TaCr2B4 (tantalum chromium boride) (Immm) was studied in r²SCAN, where its stiffness matrix element C11 equals 586 GPa, its stiffness matrix element C12 equals 140 GPa, its stiffness matrix element C13 equals 90.1 GPa, its stiffness matrix element C22 equals 415 GPa, its stiffness matrix element C23 equals 121 GPa and its stiffness matrix element C33 equals 493 GPa. Within r²SCAN, La2FeCoGe2C (Cm) is found to have a stiffness matrix element C44 of 63.1 GPa, a stiffness matrix element C55 of 35.5 GPa, a stiffness matrix element C66 of 49.4 GPa, a stiffness matrix element C15 of -1.5 GPa, a stiffness matrix element C25 of 7.9 GPa and a stiffness matrix element C35 of -23.4 GPa. Te2O3F2 (P-1) was studied in r2SCAN+rVV10, where its stiffness matrix element C11 equals 51.4 GPa, its stiffness matrix element C12 equals 29.4 GPa, its stiffness matrix element C13 equals 15.0 GPa, its stiffness matrix element C22 equals 68.1 GPa, its stiffness matrix element C23 equals 15.8 GPa and its stiffness matrix element C33 equals 75.5 GPa. NiCr3O6 (R3) was studied in r2SCAN+U, where its stiffness matrix element C15 equals -1.7 GPa. Within r²SCAN, Ca2Au3Al4Si2 (calcium gold aluminum silicide) (Cmmm) is found to have a stiffness matrix element C11 of 120 GPa, a stiffness matrix element C12 of 90.0 GPa, a stiffness matrix element C13 of 65.2 GPa, a stiffness matrix element C22 of 168 GPa, a stiffness matrix element C23 of 59.6 GPa and a stiffness matrix element C33 of 132 GPa. Within r²SCAN, intermetallic Ba6AuIn (R-3) is found to have a stiffness matrix element C11 of 18.8 GPa, a stiffness matrix element C12 of 7.5 GPa, a stiffness matrix element C13 of 8.0 GPa, a stiffness matrix element C33 of 18.3 GPa, a stiffness matrix element C44 of 6.0 GPa and a stiffness matrix element C14 of -0.5 GPa. intermetallic HfCoZn3 (P21/m) was studied in r²SCAN, where its stiffness matrix element C46 equals 15.8 GPa. Within r²SCAN, NaTi2(PO4)3 (R-3c) is found to have a stiffness matrix element C11 of 235 GPa, a stiffness matrix element C12 of 99.4 GPa, a stiffness matrix element C13 of 73.2 GPa, a stiffness matrix element C33 of 145 GPa, a stiffness matrix element C44 of 60.9 GPa and a stiffness matrix element C14 of -8.7 GPa. Ti6ON2 (P-31m) was studied in r²SCAN, where its stiffness matrix element C11 equals 409 GPa, its stiffness matrix element C12 equals 76.3 GPa, its stiffness matrix element C13 equals 88.7 GPa, its stiffness matrix element C33 equals 411 GPa, its stiffness matrix element C44 equals 64.3 GPa and its stiffness matrix element C15 equals 46.1 GPa. BaSrZnSe3 (barium strontium zinc selenide) (Pnma) was studied in r2SCAN+rVV10, where its stiffness matrix element C44 equals 22.0 GPa, its stiffness matrix element C55 equals 29.5 GPa and its stiffness matrix element C66 equals 26.0 GPa. V2Fe3Al3 (Immm) was studied in r²SCAN, where its stiffness matrix element C11 equals 198 GPa, its stiffness matrix element C12 equals 47.2 GPa, its stiffness matrix element C13 equals 109 GPa, its stiffness matrix element C22 equals 274 GPa, its stiffness matrix element C23 equals 24.8 GPa and its stiffness matrix element C33 equals 291 GPa. Within r²SCAN, MgAg6Zn5 (Immm) is found to have a stiffness matrix element C11 of 161 GPa, a stiffness matrix element C12 of 94.2 GPa, a stiffness matrix element C13 of 43.3 GPa, a stiffness matrix element C22 of 104 GPa, a stiffness matrix element C23 of 97.4 GPa and a stiffness matrix element C33 of 161 GPa. Within r²SCAN, Pd2ZnAl (P4/mmm) is found to have a stiffness matrix element C11 of 186 GPa, a stiffness matrix element C12 of 155 GPa, a stiffness matrix element C13 of 154 GPa, a stiffness matrix element C33 of 175 GPa, a stiffness matrix element C44 of 88.0 GPa and a stiffness matrix element C66 of 83.1 GPa. C7H8MnN4O3 (P-1) was studied in r2SCAN+rVV10, where its stiffness matrix element C11 equals 36.7 GPa, its stiffness matrix element C12 equals 16.4 GPa, its stiffness matrix element C13 equals 23.6 GPa, its stiffness matrix element C22 equals 52.4 GPa, its stiffness matrix element C23 equals 22.4 GPa and its stiffness matrix element C33 equals 83.5 GPa. Zr3GaO (zirconium gallium oxide) (Cmcm) was studied in r²SCAN, where its stiffness matrix element C11 equals 215 GPa, its stiffness matrix element C12 equals 132 GPa, its stiffness matrix element C13 equals 118 GPa, its stiffness matrix element C22 equals 210 GPa, its stiffness matrix element C23 equals 88.8 GPa and its stiffness matrix element C33 equals 278 GPa. Na2AgAs (Cmcm) was studied in r²SCAN, where its stiffness matrix element C11 equals 64.2 GPa, its stiffness matrix element C12 equals 8.8 GPa, its stiffness matrix element C13 equals 6.3 GPa, its stiffness matrix element C22 equals 66.9 GPa, its stiffness matrix element C23 equals 31.6 GPa and its stiffness matrix element C33 equals 68.9 GPa.